DFT results

half-Heusler LiMgSb in F-43m, #216 was studied in evGW0 from PBE, where its least direct gap by evGW0 equals 2.73 eV.

Within evGW0 from r2SCAN, SrCaSi in Pnma, #62 is found to have a least direct gap by evGW0 of 1.08 eV.

lithium triborate in C2, #5 was studied in evGW0 from PBE, where its least direct gap by evGW0 equals 11.03 eV. Experimentally, LiB3O5 (Pna21) has a band gap of 7.78 eV (298 K, direct).

betaII-lithium zinc silicate was studied in evGW0 from PBE, where its least direct gap by evGW0 equals 7.33 eV.